NaPd3B [P6/mmm], (10-13) surface by r2SCAN => surface energy 1.30 J/m²